DFT results

Ca$_{3}$Pt$_{2}$As$_{4}$ (calcium platinum arsenide) (C2/m, no. 12); r²SCAN (remark: metallic, and in good metals electrons carry most of the heat); B/G ratio 2.14; longitudinal sound velocity 4.26 km s⁻¹; transverse sound velocity 2.28 km s⁻¹; Debye sound velocity v$_{D}$ 2.55 km s⁻¹; T$_{D}$ 272 K; minimum phonon thermal conductivity 0.63 W m-1 K-1
Cd$_{2}$FeIrO$_{6}$ (cadmium iron iridium oxide) (P2$_{1}$/c, no. 14); r²SCAN+U; formation energy relative to the convex hull 56 meV per atom; calculated density 8.42 g/cm3; formation energy with SOC -1.275 eV atom⁻¹
CaGe2O5 (P-1); r²SCAN; single-crystal elastic constant C11 238 GPa; single-crystal elastic constant C12 98.7 GPa; single-crystal elastic constant C13 86.4 GPa; single-crystal elastic constant C22 249 GPa; single-crystal elastic constant C23 91.5 GPa; single-crystal elastic constant C33 284 GPa
intermetallic Au$_{3}$Zn$_{8}$ (C2/m, no. 12); r²SCAN; Im ε$_{inter}$ at ħω = 0.5 eV 73; Im ε$_{inter}$ at ħω = 0.75 eV 65; Im ε$_{inter}$ at ħω = 1 eV 55; Im ε$_{inter}$ at ħω = 1.25 eV 52; Im ε$_{inter}$ at ħω = 1.5 eV 39; Im ε$_{inter}$ at ħω = 2 eV 23